Simulation summary

Compound & Symmetry & Theory & Result \\
\hline
CaMgRhGe2 & #119 & r2SCAN meta-GGA & ε″ (interband, 0.5 eV) 54; ε″ (interband, 0.75 eV) 42; ε″ (interband, 1 eV) 23; ε″ (interband, 1.25 eV) 15; ε″ (interband, 1.5 eV) 14; ε″ (interband, 2 eV) 10 \\
Cu5Ag & #47 & r2SCAN meta-GGA & ε″ (interband, 0.5 eV) 29; ε″ (interband, 0.75 eV) 6.7; ε″ (interband, 1 eV) 2.4; ε″ (interband, 1.25 eV) 1.2; ε″ (interband, 1.5 eV) 0.77; ε″ (interband, 2 eV) 6.7 \\
ZnGa12Al6 & #148 & r2SCAN meta-GGA & ε″ (interband, 3 eV) 7.5; ε″ (interband, 5 eV) 1.6 \\
Pd5InP & #123 & r2SCAN meta-GGA & ε″ (interband, 3 eV) 10; ε″ (interband, 5 eV) 5.3 \\